DFT results

compound, space group, system, theory, remark, result
TiTaAl2C4 (010), No. 12, 4.6 Å film, DFT (LDA), doubtful: it includes the strain energy of another functional's geometry, surface formation energy 3.23 J/m²
Mg7NiO8, No. 123, "neutral vacancy on the magnesium sublattice (VMg) (site 1 of 4), 32-atom cell", vdW-DF-cx, -, total spin magnetic moment of the cell 0.068 μ_B; maximum local spin moment 0.080 μ_B
Fe4Pt, I4/m, "Ga substituting for Pt, 1 in 5", DFT-PBEsol, -, D(E) averaged from about 0.4 eV below to about 0.4 eV above E_F 0.824 states/eV per atom; spin polarization around the Fermi energy -23.58 %; total spin magnetic moment of the cell 52.79 μ_B; maximum local spin moment 2.651 μ_B
ScTi4Rh5 (101), No. 123, 11.7 Å film, DFT-HSE06, -, D(E) averaged from about 0.2 eV below to about 0.2 eV above E_F 0.347 states/eV per atom